Relaxed structures from a DFT study of MoOCl4 adsorbed on Si-terminated tetragonal MoSi2(112) precovered with 6.5 Cl per nm²

They can include metastable forms and reference structures, such as a clean host or a free molecule. Learned potentials proposed many of the starting structures, and made any amorphous part.

A slab (Cl12Mo25OSi60, net moment 0.9 μB), relaxed in rev-vdW-DF2 with the first 48 atoms held:
98
Lattice="12.8556 0 0 -3.222 9.6417 0 0 0 27.5" pbc="T T F"
Si 3.178 3.18 6
Si 9.606 3.18 6
Si -0.039 6.394 6
Si 6.389 6.394 6
Si 3.172 9.608 6
Si 9.6 9.608 6
Si 5.609 2.397 6.673
Si 12.036 2.397 6.673
Si 2.392 5.611 6.673
Si 8.82 5.611 6.673
Si -0.825 8.825 6.673
Si 5.603 8.825 6.673
Mo 1.581 1.583 7.321
Mo 8.009 1.583 7.321
Mo 4.793 4.797 7.321
Mo 11.22 4.797 7.321
Mo 1.576 8.011 7.321
Mo 8.004 8.011 7.321
Si 3.982 0.769 7.968
Si 10.41 0.769 7.968
Si 0.765 3.983 7.968
Si 7.193 3.983 7.968
Si 3.977 7.197 7.968
Si 10.404 7.197 7.968
Si 3.196 3.199 8.641
Si 9.624 3.199 8.641
Si -0.02 6.413 8.641
Si 6.407 6.413 8.641
Si 3.191 9.627 8.641
Si 9.619 9.627 8.641
Mo 5.597 2.385 9.289
Mo 12.024 2.385 9.289
Mo 2.38 5.599 9.289
Mo 8.808 5.599 9.289
Mo -0.836 8.813 9.289
Mo 5.591 8.813 9.289
Si 1.57 1.571 9.937
Si 7.997 1.571 9.937
Si 4.781 4.785 9.937
Si 11.209 4.785 9.937
Si 1.564 7.999 9.937
Si 7.992 7.999 9.937
Si 4 0.787 10.609
Si 10.428 0.787 10.609
Si 0.784 4.001 10.609
Si 7.212 4.001 10.609
Si 3.995 7.215 10.609
Si 10.423 7.215 10.609
Mo -0.025 6.408 11.232
Mo 6.405 6.397 11.22
Mo 3.193 3.184 11.253
Mo 9.617 3.184 11.302
Mo 3.184 9.618 11.283
Mo 9.591 9.604 11.279
Si 5.574 2.394 11.883
Si 12.03 2.402 11.898
Si 2.367 5.571 11.885
Si 8.783 5.59 11.896
Si 5.572 8.836 11.89
Si -0.88 8.882 11.89
Si -1.599 4.829 12.537
Si 4.817 4.837 12.505
Si 1.758 7.92 12.534
Si 8.156 7.912 12.543
Si 8.055 1.64 12.609
Si 1.632 1.658 12.759
Mo 3.992 0.834 13.213
Mo 10.414 0.853 13.223
Mo 0.783 4.033 13.17
Mo 7.19 3.998 13.174
Mo -2.37 7.146 13.208
Mo 4.084 7.136 13.192
Si -0.06 0.235 13.778
Si 6.318 0.361 13.756
Si -0.04 7.952 13.943
Si 6.403 8.072 14.047
Si 9.631 3.136 14.124
Si 5.4 2.751 14.446
Si 2.988 3.034 14.431
Si 2.534 5.488 14.432
Si 8.989 5.458 14.447
Si 5.957 5.76 14.532
Si -0.627 2.448 14.564
Si -0.478 5.703 14.554
O 6.531 9.462 15.021
Cl 3.634 8.486 15.323
Mo 8.168 1.078 15.388
Cl 9.96 8.499 15.362
Cl 0.247 9.405 15.535
Cl 9.315 2.862 16.45
Cl 6.045 2.16 16.454
Cl 2.704 2.652 16.495
Cl 8.673 5.921 16.462
Cl 2.264 5.95 16.453
Cl -0.506 2.023 16.599
Cl -0.93 5.574 16.579
Cl 5.498 5.616 16.561
Cl 8.32 0.193 17.581

A slab (Cl12Mo25OSi60), relaxed in rev-vdW-DF2 with the first 48 atoms held:
98
Lattice="12.8556 0 0 -3.222 9.6417 0 0 0 27.5" pbc="T T F"
Si 3.178 3.18 6
Si 9.606 3.18 6
Si -0.039 6.394 6
Si 6.389 6.394 6
Si 3.172 9.608 6
Si 9.6 9.608 6
Si 5.609 2.397 6.673
Si 12.036 2.397 6.673
Si 2.392 5.611 6.673
Si 8.82 5.611 6.673
Si -0.825 8.825 6.673
Si 5.603 8.825 6.673
Mo 1.581 1.583 7.321
Mo 8.009 1.583 7.321
Mo 4.793 4.797 7.321
Mo 11.22 4.797 7.321
Mo 1.576 8.011 7.321
Mo 8.004 8.011 7.321
Si 3.982 0.769 7.968
Si 10.41 0.769 7.968
Si 0.765 3.983 7.968
Si 7.193 3.983 7.968
Si 3.977 7.197 7.968
Si 10.404 7.197 7.968
Si 3.196 3.199 8.641
Si 9.624 3.199 8.641
Si -0.02 6.413 8.641
Si 6.407 6.413 8.641
Si 3.191 9.627 8.641
Si 9.619 9.627 8.641
Mo 5.597 2.385 9.289
Mo 12.024 2.385 9.289
Mo 2.38 5.599 9.289
Mo 8.808 5.599 9.289
Mo -0.836 8.813 9.289
Mo 5.591 8.813 9.289
Si 1.57 1.571 9.937
Si 7.997 1.571 9.937
Si 4.781 4.785 9.937
Si 11.209 4.785 9.937
Si 1.564 7.999 9.937
Si 7.992 7.999 9.937
Si 4 0.787 10.609
Si 10.428 0.787 10.609
Si 0.784 4.001 10.609
Si 7.212 4.001 10.609
Si 3.995 7.215 10.609
Si 10.423 7.215 10.609
Mo 9.591 3.188 11.244
Mo 6.379 6.373 11.232
Mo 3.19 3.201 11.278
Mo -0.015 6.411 11.307
Mo 3.202 9.614 11.272
Mo 9.604 9.611 11.266
Si 5.615 2.389 11.857
Si 8.733 5.681 11.869
Si -0.81 8.808 11.877
Si 11.986 2.362 11.994
Si 2.374 5.588 11.968
Si 5.631 8.82 11.969
Si -1.536 4.711 12.504
Si 1.593 1.586 12.586
Si 8.056 1.607 12.615
Si 4.828 4.763 12.618
Si 1.618 8.057 12.619
Si 8.024 7.991 12.787
Mo 3.998 0.789 13.118
Mo 0.786 3.983 13.176
Mo 7.206 3.957 13.233
Mo 4.027 7.197 13.153
Mo -2.365 7.269 13.204
Mo 10.449 0.828 13.284
Si 6.327 0.04 13.784
Si 6.366 6.685 13.816
Si -3.186 9.629 13.775
Si 3.149 3.084 13.898
Si -0.128 6.287 13.859
Si 9.535 4.929 13.982
Si 5.588 2.339 14.488
Si 9.206 2.722 14.512
Si -0.907 9.129 14.527
Si 3.174 5.516 14.641
Si 11.946 1.831 15.034
O -0.067 3.242 14.984
Si 4.527 8.444 15.166
Cl 6.718 5.233 15.425
Cl 6.444 9.359 15.508
Cl 9.777 6.406 15.577
Mo 1.56 4.209 15.808
Cl 0.921 6.751 15.758
Cl 2.32 2.186 16.552
Cl 5.615 2.253 16.563
Cl 8.938 2.758 16.593
Cl -1.177 8.817 16.587
Cl 3.614 5.214 16.874
Cl 11.959 1.226 16.996
Cl 3.841 8.511 17.102
Cl 0.324 4.489 17.784

A slab (Cl12Mo25OSi60, net moment 1.1 μB), relaxed in rev-vdW-DF2 with the first 48 atoms held:
98
Lattice="12.8556 0 0 -3.222 9.6417 0 0 0 27.5" pbc="T T F"
Si 3.178 3.18 6
Si 9.606 3.18 6
Si -0.039 6.394 6
Si 6.389 6.394 6
Si 3.172 9.608 6
Si 9.6 9.608 6
Si 5.609 2.397 6.673
Si 12.036 2.397 6.673
Si 2.392 5.611 6.673
Si 8.82 5.611 6.673
Si -0.825 8.825 6.673
Si 5.603 8.825 6.673
Mo 1.581 1.583 7.321
Mo 8.009 1.583 7.321
Mo 4.793 4.797 7.321
Mo 11.22 4.797 7.321
Mo 1.576 8.011 7.321
Mo 8.004 8.011 7.321
Si 3.982 0.769 7.968
Si 10.41 0.769 7.968
Si 0.765 3.983 7.968
Si 7.193 3.983 7.968
Si 3.977 7.197 7.968
Si 10.404 7.197 7.968
Si 3.196 3.199 8.641
Si 9.624 3.199 8.641
Si -0.02 6.413 8.641
Si 6.407 6.413 8.641
Si 3.191 9.627 8.641
Si 9.619 9.627 8.641
Mo 5.597 2.385 9.289
Mo 12.024 2.385 9.289
Mo 2.38 5.599 9.289
Mo 8.808 5.599 9.289
Mo -0.836 8.813 9.289
Mo 5.591 8.813 9.289
Si 1.57 1.571 9.937
Si 7.997 1.571 9.937
Si 4.781 4.785 9.937
Si 11.209 4.785 9.937
Si 1.564 7.999 9.937
Si 7.992 7.999 9.937
Si 4 0.787 10.609
Si 10.428 0.787 10.609
Si 0.784 4.001 10.609
Si 7.212 4.001 10.609
Si 3.995 7.215 10.609
Si 10.423 7.215 10.609
Mo 3.195 3.196 11.248
Mo 9.601 3.193 11.235
Mo -0.027 6.403 11.261
Mo 6.405 6.392 11.268
Mo 3.188 9.621 11.263
Mo 9.612 9.612 11.275
Si 5.61 2.388 11.844
Si 2.41 5.606 11.863
Si 8.759 5.663 11.883
Si -0.825 8.825 11.869
Si 5.608 8.819 11.881
Si 12.006 2.375 12.035
Si 8.01 1.595 12.569
Si -1.469 4.734 12.55
Si 1.606 1.617 12.675
Si 4.79 4.778 12.697
Si 1.607 8.034 12.727
Si 8.028 8.011 12.797
Mo 4.009 0.783 13.127
Mo 3.989 7.218 13.112
Mo 10.381 0.793 13.194
Mo 7.223 3.946 13.205
Mo 0.879 4.046 13.178
Mo -2.383 7.226 13.189
Si 3.227 3.139 13.817
Si 0.058 6.39 13.814
Si 6.286 6.596 13.819
Si -3.069 9.554 13.796
Si 9.565 4.838 13.977
Si 3.148 9.526 14.022
Si 5.686 2.291 14.38
Si 9.16 2.6 14.486
Si 2.593 5.602 14.482
Si -0.522 8.691 14.477
Si 5.593 8.9 14.531
Si 11.769 1.37 15.139
Cl -0.01 3.248 15.447
Cl 6.719 5.226 15.432
Cl 9.832 6.346 15.566
O 5.572 2.411 16.051
Cl -0.87 8.71 16.533
Cl 2.506 9.198 16.516
Cl 8.743 2.486 16.57
Cl 2.6 5.484 16.566
Cl 5.758 8.494 16.573
Cl 11.806 0.737 17.094
Mo 5.8 1.712 17.738
Cl 3.784 1.354 18.634
Cl 6.016 3.787 18.702
Cl 7.314 0.759 19.121

A slab (Cl12Mo25OSi60, net moment 0.9 μB), relaxed in rev-vdW-DF2 with the first 48 atoms held:
98
Lattice="12.8556 0 0 -3.222 9.6417 0 0 0 27.5" pbc="T T F"
Si 3.178 3.18 6
Si 9.606 3.18 6
Si -0.039 6.394 6
Si 6.389 6.394 6
Si 3.172 9.608 6
Si 9.6 9.608 6
Si 5.609 2.397 6.673
Si 12.036 2.397 6.673
Si 2.392 5.611 6.673
Si 8.82 5.611 6.673
Si -0.825 8.825 6.673
Si 5.603 8.825 6.673
Mo 1.581 1.583 7.321
Mo 8.009 1.583 7.321
Mo 4.793 4.797 7.321
Mo 11.22 4.797 7.321
Mo 1.576 8.011 7.321
Mo 8.004 8.011 7.321
Si 3.982 0.769 7.968
Si 10.41 0.769 7.968
Si 0.765 3.983 7.968
Si 7.193 3.983 7.968
Si 3.977 7.197 7.968
Si 10.404 7.197 7.968
Si 3.196 3.199 8.641
Si 9.624 3.199 8.641
Si -0.02 6.413 8.641
Si 6.407 6.413 8.641
Si 3.191 9.627 8.641
Si 9.619 9.627 8.641
Mo 5.597 2.385 9.289
Mo 12.024 2.385 9.289
Mo 2.38 5.599 9.289
Mo 8.808 5.599 9.289
Mo -0.836 8.813 9.289
Mo 5.591 8.813 9.289
Si 1.57 1.571 9.937
Si 7.997 1.571 9.937
Si 4.781 4.785 9.937
Si 11.209 4.785 9.937
Si 1.564 7.999 9.937
Si 7.992 7.999 9.937
Si 4 0.787 10.609
Si 10.428 0.787 10.609
Si 0.784 4.001 10.609
Si 7.212 4.001 10.609
Si 3.995 7.215 10.609
Si 10.423 7.215 10.609
Mo 3.195 3.192 11.24
Mo 9.601 3.195 11.232
Mo -0.024 6.404 11.274
Mo 6.406 6.392 11.278
Mo 3.192 9.627 11.263
Mo 9.609 9.612 11.276
Si 5.612 2.397 11.86
Si 2.408 5.601 11.862
Si 8.753 5.66 11.885
Si -0.828 8.828 11.861
Si 5.617 8.819 11.878
Si 12.004 2.376 12.038
Si 8.022 1.614 12.574
Si -1.467 4.734 12.554
Si 1.601 1.615 12.662
Si 4.793 4.771 12.705
Si 1.605 8.014 12.716
Si 8.034 8.018 12.793
Mo 4.011 0.78 13.119
Mo 3.984 7.213 13.107
Mo 10.376 0.797 13.199
Mo 7.216 3.938 13.228
Mo 0.881 4.041 13.181
Mo -2.383 7.232 13.188
Si 3.23 3.118 13.797
Si 0.061 6.373 13.847
Si 6.285 6.64 13.83
Si -3.07 9.557 13.796
Si 3.184 9.577 13.849
Si 9.566 4.848 13.97
Si -0.492 8.679 14.431
Si 5.641 2.29 14.472
Si 9.182 2.613 14.517
Si 2.691 5.511 14.471
Si 5.55 8.934 14.543
Si 11.766 1.365 15.145
Cl 6.726 5.253 15.425
Cl 0.001 3.228 15.455
Cl 9.818 6.366 15.555
Cl 5.398 2.416 16.54
Cl 2.803 5.247 16.541
Cl 8.874 2.592 16.59
Cl 5.595 8.604 16.603
Cl -1.016 8.888 16.557
Cl 2.246 8.659 16.952
Cl 11.794 0.698 17.089
Cl -0.547 5.908 18.019
Mo 0.65 7.825 18.365
O -0.035 8.928 19.411
Cl 2.165 6.819 19.731

A slab (Cl12Mo25OSi60, net moment 0.9 μB), relaxed in rev-vdW-DF2 with the first 48 atoms held:
98
Lattice="12.8556 0 0 -3.222 9.6417 0 0 0 27.5" pbc="T T F"
Si 3.178 3.18 6
Si 9.606 3.18 6
Si -0.039 6.394 6
Si 6.389 6.394 6
Si 3.172 9.608 6
Si 9.6 9.608 6
Si 5.609 2.397 6.673
Si 12.036 2.397 6.673
Si 2.392 5.611 6.673
Si 8.82 5.611 6.673
Si -0.825 8.825 6.673
Si 5.603 8.825 6.673
Mo 1.581 1.583 7.321
Mo 8.009 1.583 7.321
Mo 4.793 4.797 7.321
Mo 11.22 4.797 7.321
Mo 1.576 8.011 7.321
Mo 8.004 8.011 7.321
Si 3.982 0.769 7.968
Si 10.41 0.769 7.968
Si 0.765 3.983 7.968
Si 7.193 3.983 7.968
Si 3.977 7.197 7.968
Si 10.404 7.197 7.968
Si 3.196 3.199 8.641
Si 9.624 3.199 8.641
Si -0.02 6.413 8.641
Si 6.407 6.413 8.641
Si 3.191 9.627 8.641
Si 9.619 9.627 8.641
Mo 5.597 2.385 9.289
Mo 12.024 2.385 9.289
Mo 2.38 5.599 9.289
Mo 8.808 5.599 9.289
Mo -0.836 8.813 9.289
Mo 5.591 8.813 9.289
Si 1.57 1.571 9.937
Si 7.997 1.571 9.937
Si 4.781 4.785 9.937
Si 11.209 4.785 9.937
Si 1.564 7.999 9.937
Si 7.992 7.999 9.937
Si 4 0.787 10.609
Si 10.428 0.787 10.609
Si 0.784 4.001 10.609
Si 7.212 4.001 10.609
Si 3.995 7.215 10.609
Si 10.423 7.215 10.609
Mo 3.195 3.196 11.244
Mo 9.601 3.196 11.234
Mo -0.027 6.402 11.27
Mo 6.408 6.392 11.281
Mo 3.195 9.626 11.253
Mo 9.609 9.61 11.271
Si 2.405 5.603 11.848
Si 5.614 2.399 11.857
Si 8.757 5.657 11.888
Si -0.825 8.823 11.86
Si 5.619 8.819 11.876
Si 11.999 2.373 12.038
Si 8.021 1.615 12.579
Si -1.467 4.736 12.566
Si 1.607 1.614 12.666
Si 4.798 4.778 12.699
Si 1.584 8.008 12.739
Si 8.035 8.013 12.788
Mo 4.014 0.779 13.1
Mo 3.981 7.217 13.103
Mo 10.371 0.793 13.203
Mo 7.216 3.938 13.234
Mo 0.88 4.037 13.188
Mo -2.376 7.234 13.201
Si 3.242 3.128 13.807
Si 6.282 6.651 13.844
Si -3.068 9.558 13.785
Si 3.174 9.582 13.819
Si 0.051 6.382 13.875
Si 9.562 4.875 13.99
Si 2.619 5.562 14.415
Si 5.644 2.277 14.471
Si 9.199 2.632 14.514
Si -0.522 8.738 14.453
Si 5.509 8.953 14.545
Si 11.753 1.32 15.156
Cl 0.009 3.167 15.44
Cl 6.702 5.24 15.437
Cl 9.794 6.411 15.572
O -0.076 5.997 16.482
Cl -0.774 9.066 16.498
Cl 5.452 2.249 16.551
Cl 8.928 2.633 16.596
Cl 2.895 5.33 16.578
Cl 5.387 8.669 16.614
Cl 11.789 0.625 17.088
Mo 0.673 6.003 17.998
Cl 1.944 7.791 18.593
Cl 0.999 3.972 18.962
Cl -1.09 6.551 19.321

A slab (Cl12Mo25OSi60, net moment 0.2 μB), relaxed in rev-vdW-DF2 with the first 48 atoms held:
98
Lattice="12.8556 0 0 -3.222 9.6417 0 0 0 27.5" pbc="T T F"
Si 3.178 3.18 6
Si 9.606 3.18 6
Si -0.039 6.394 6
Si 6.389 6.394 6
Si 3.172 9.608 6
Si 9.6 9.608 6
Si 5.609 2.397 6.673
Si 12.036 2.397 6.673
Si 2.392 5.611 6.673
Si 8.82 5.611 6.673
Si -0.825 8.825 6.673
Si 5.603 8.825 6.673
Mo 1.581 1.583 7.321
Mo 8.009 1.583 7.321
Mo 4.793 4.797 7.321
Mo 11.22 4.797 7.321
Mo 1.576 8.011 7.321
Mo 8.004 8.011 7.321
Si 3.982 0.769 7.968
Si 10.41 0.769 7.968
Si 0.765 3.983 7.968
Si 7.193 3.983 7.968
Si 3.977 7.197 7.968
Si 10.404 7.197 7.968
Si 3.196 3.199 8.641
Si 9.624 3.199 8.641
Si -0.02 6.413 8.641
Si 6.407 6.413 8.641
Si 3.191 9.627 8.641
Si 9.619 9.627 8.641
Mo 5.597 2.385 9.289
Mo 12.024 2.385 9.289
Mo 2.38 5.599 9.289
Mo 8.808 5.599 9.289
Mo -0.836 8.813 9.289
Mo 5.591 8.813 9.289
Si 1.57 1.571 9.937
Si 7.997 1.571 9.937
Si 4.781 4.785 9.937
Si 11.209 4.785 9.937
Si 1.564 7.999 9.937
Si 7.992 7.999 9.937
Si 4 0.787 10.609
Si 10.428 0.787 10.609
Si 0.784 4.001 10.609
Si 7.212 4.001 10.609
Si 3.995 7.215 10.609
Si 10.423 7.215 10.609
Mo 3.191 3.2 11.246
Mo 9.608 3.188 11.22
Mo -0.03 6.407 11.259
Mo 6.408 6.405 11.252
Mo 3.191 9.622 11.251
Mo 9.611 9.608 11.272
Si 5.618 2.396 11.866
Si 2.409 5.608 11.863
Si 8.765 5.655 11.871
Si -0.825 8.834 11.866
Si 5.62 8.808 11.882
Si 12 2.384 12.039
Si 8.023 1.593 12.603
Si -1.528 4.741 12.6
Si 1.604 1.62 12.681
Si 4.802 4.791 12.75
Si 1.607 8.012 12.757
Si 8.009 7.991 12.787
Mo 4.019 0.794 13.113
Mo 4.009 7.213 13.113
Mo 10.393 0.777 13.19
Mo 7.209 3.983 13.152
Mo 0.862 4.051 13.179
Mo -2.381 7.232 13.201
Si 3.205 3.148 13.815
Si 0.035 6.382 13.806
Si -3.071 9.564 13.792
Si 3.186 9.605 13.832
Si 6.397 6.321 13.885
Si 9.442 4.929 14.045
Si 5.589 2.462 14.485
Si 9.19 2.633 14.473
Si 2.572 5.628 14.475
Si -0.477 8.704 14.47
Si 5.675 8.745 14.502
Si 11.747 1.371 15.149
Cl -0.031 3.247 15.457
Cl 9.803 6.423 15.597
Cl 8.849 2.554 16.527
Cl -0.595 8.752 16.546
Cl 5.387 2.385 16.556
Cl 2.527 5.589 16.556
Cl 5.488 8.624 16.568
Cl 11.786 0.678 17.073
Cl 6.995 5.511 17.61
O 9.204 7.595 18.583
Cl 9.518 4.542 19.263
Mo 8.234 6.462 19.332
Cl 6.312 7.629 19.85
Cl 8.761 6.586 21.563

A slab (Cl8Mo24Si60), relaxed in rev-vdW-DF2 with the first 48 atoms held:
92
Lattice="12.8556 0 0 -3.222 9.6417 0 0 0 27.5" pbc="T T F"
Si 3.178 3.18 6
Si 9.606 3.18 6
Si -0.039 6.394 6
Si 6.389 6.394 6
Si 3.172 9.608 6
Si 9.6 9.608 6
Si 5.609 2.397 6.673
Si 12.036 2.397 6.673
Si 2.392 5.611 6.673
Si 8.82 5.611 6.673
Si -0.825 8.825 6.673
Si 5.603 8.825 6.673
Mo 1.581 1.583 7.321
Mo 8.009 1.583 7.321
Mo 4.793 4.797 7.321
Mo 11.22 4.797 7.321
Mo 1.576 8.011 7.321
Mo 8.004 8.011 7.321
Si 3.982 0.769 7.968
Si 10.41 0.769 7.968
Si 0.765 3.983 7.968
Si 7.193 3.983 7.968
Si 3.977 7.197 7.968
Si 10.404 7.197 7.968
Si 3.196 3.199 8.641
Si 9.624 3.199 8.641
Si -0.02 6.413 8.641
Si 6.407 6.413 8.641
Si 3.191 9.627 8.641
Si 9.619 9.627 8.641
Mo 5.597 2.385 9.289
Mo 12.024 2.385 9.289
Mo 2.38 5.599 9.289
Mo 8.808 5.599 9.289
Mo -0.836 8.813 9.289
Mo 5.591 8.813 9.289
Si 1.57 1.571 9.937
Si 7.997 1.571 9.937
Si 4.781 4.785 9.937
Si 11.209 4.785 9.937
Si 1.564 7.999 9.937
Si 7.992 7.999 9.937
Si 4 0.787 10.609
Si 10.428 0.787 10.609
Si 0.784 4.001 10.609
Si 7.212 4.001 10.609
Si 3.995 7.215 10.609
Si 10.423 7.215 10.609
Mo 9.601 3.197 11.233
Mo 3.191 3.197 11.252
Mo -0.025 6.397 11.256
Mo 6.395 6.394 11.272
Mo 3.195 9.62 11.256
Mo 9.612 9.611 11.281
Si 2.402 5.607 11.846
Si 5.614 2.401 11.856
Si 8.749 5.668 11.882
Si -0.824 8.825 11.86
Si 5.626 8.818 11.867
Si 12.002 2.368 12.028
Si -1.472 4.731 12.549
Si 8.023 1.615 12.581
Si 1.609 1.618 12.678
Si 4.806 4.77 12.694
Si 1.585 8.012 12.721
Si 8.039 8.014 12.821
Mo 4.017 0.777 13.105
Mo 3.986 7.229 13.143
Mo 10.374 0.801 13.203
Mo 7.219 3.943 13.233
Mo 0.874 4.042 13.203
Mo -2.373 7.234 13.191
Si 3.267 3.118 13.826
Si 0.038 6.384 13.809
Si 6.316 6.658 13.843
Si -3.042 9.559 13.807
Si 3.183 9.601 13.82
Si 9.56 4.873 13.974
Si 2.618 5.554 14.311
Si 5.677 2.265 14.472
Si 9.204 2.637 14.511
Si -0.463 8.687 14.461
Si 5.531 8.977 14.537
Si 11.751 1.32 15.156
Cl 6.696 5.236 15.441
Cl -0.042 3.211 15.474
Cl 9.857 6.368 15.583
Cl -0.56 8.726 16.549
Cl 5.47 2.247 16.556
Cl 8.939 2.637 16.596
Cl 5.394 8.681 16.605
Cl 11.798 0.616 17.09
